{"formula": "fluorine substituting for oxygen in amorphous InGaZnO4", "case": "where the removed O had bonds to Zn (1.97 Å), Ga (2.01 Å) and In (2.11 and 2.54 Å)", "xc": "HISS", "remark": "a learned potential made the glass; not checked against measurements; one site in one model; includes a lasting rearrangement of the glass; a lower form of another sort isn't counted", "(+1/−1) charge transition level below the CBM [eV]": -0.51}
{"formula": "methylated amorphous SiO2 (a model of SiOCH), with 2.8 Si-CH3 and 1.4 OH per nm²", "case": "reaction OH* + tBuCOOH → O2CtBu* + H2O (tBuCOOH = pivalic acid), 1.45 nm² cell", "xc": "r2SCAN+rVV10", "remark": "one patch of a glass that a learned potential made; the slab may have a lower form", "product-state length of the newly formed Si–O bond [Å]": 1.64}